Simulation summary

Task: estimate the PET-MAD-S 1.6 (machine-learned potential) result for NbNO in I41md (-1.5% biaxial strain in the (001) plane).
Answer: strain energy per atom 6.951 meV/atom and ⟨σ$_{∥}$⟩ (tension positive) -5.390 GPa

Q: What does PET-OMat-S (machine-learned potential) give for FeSrO$_{2}$ in P4/mmm, #123 (+2.4% biaxial strain parallel to (001))?
A: The strain energy per atom is 15.19 meV/atom and the ⟨σ$_{∥}$⟩ (tension positive) is 6.968 GPa.

Q: What does PET-OMAD-S (machine-learned potential) give for orthorhombic PtSi in Pnma, #62 (under uniaxial strain of -1% in the [100] direction)?
A: The strain energy per atom is 0.637 meV/atom and the uniaxial stress (+ tensile, − compressive) is -1.389 GPa.

Q: What does PBE+D3(BJ) give for Ga$_{8}$Se$_{7}$S in P3m1, #156 (+1% biaxial strain in (0001), no Poisson relaxation)?
A: The strain energy per atom is 1.480 meV/atom and the ⟨σ$_{∥}$⟩ (tension positive) is 1.139 GPa.

Q: What does MACE-MPA-0 (machine-learned potential) give for MoTiN$_{2}$ in P$\bar{3}$m1, #164 (under uniaxial strain of +2% in the [1$\bar{1}$00] direction)?
A: The strain energy per atom is 5.234 meV/atom and the uniaxial stress (+ tensile, − compressive) is 8.288 GPa.

Q: What does PET-OMat-S (machine-learned potential) give for Na5Cl4Br in R-3m (-0.75% biaxial strain in the (0001) plane)?
A: The strain energy per atom is 0.343 meV/atom and the ⟨σ$_{∥}$⟩ (tension positive) is -0.309 GPa.

Q: What does DFT (PBE) give for CuZnMg in Imma, #74 (under uniaxial strain of +3.6% in the [100] direction) (remark: doubtful)?
A: The strain energy per atom is 7.499 meV/atom.

Task: estimate the DFT (PBEsol) result for Zr$_{2}$SrBaO$_{6}$ in Amm2, #38 (+2% biaxial strain in (001), no Poisson relaxation).
Answer: strain energy per atom 12.47 meV/atom and ⟨σ$_{∥}$⟩ (tension positive) 6.937 GPa

Q: What does PET-OMat-S (machine-learned potential) give for ZrSiO$_{4}$ in I4$_{1}$/amd, #141 (+1.5% strain along [001], no Poisson relaxation)?
A: The strain energy per atom is 3.325 meV/atom and the uniaxial stress (+ tensile, − compressive) is 6.214 GPa.

Task: estimate the DFT (PBE) result for marcasite-type FeP$_{2}$ in Pnnm, #58 (+4.5% biaxial strain parallel to (001)).
Answer: strain energy per atom 68.62 meV/atom and ⟨σ$_{∥}$⟩ (tension positive) 17.33 GPa

Task: estimate the CHGNet 0.3.0 (machine-learned potential) result for MoCrSi2 in P21 (+0.8% biaxial strain in the (100) plane).
Answer: strain energy per atom 0.701 meV/atom and ⟨σ$_{∥}$⟩ (tension positive) 1.027 GPa

Q: What does DFT (LDA) give for TlO4Cl in F-43m (+1.5% biaxial strain in the (110) plane)?
A: The strain energy per atom is 1.026 meV/atom and the ⟨σ$_{∥}$⟩ (tension positive) is 0.633 GPa.

Q: What does non-SCC DFTB+LJ (tight binding) give for a sheet of C (-2% in-plane uniaxial strain perpendicular to the shortest lattice vector) (remark: doubtful: the k-mesh, or the interpolation on it, may be too coarse)?
A: The strain energy per atom is 12.34 meV/atom and the uniaxial stress (tension positive) is -7.884 N/m.

Task: estimate the DFT (r2SCAN) result for TaP in I4$_{1}$md, #109 (under uniaxial strain of -1.5% in the [100] direction).
Answer: strain energy per atom 3.055 meV/atom and uniaxial stress (+ tensile, − compressive) -4.325 GPa

Q: What does DFT (PBEsol) give for ZnHgSe$_{2}$ in P3m1, #156 (+1.6% biaxial strain parallel to (10$\bar{1}$0))?
A: The strain energy per atom is 3.322 meV/atom and the ⟨σ$_{∥}$⟩ (tension positive) is 1.359 GPa.

Q: What does MACE-MPA-0 (machine-learned potential) give for Zn$_{2}$SiO$_{4}$ in I$\bar{4}$2d, #122 (under uniaxial strain of +3.6% in the [001] direction)?
A: The strain energy per atom is 3.864 meV/atom and the uniaxial stress (+ tensile, − compressive) is 2.917 GPa.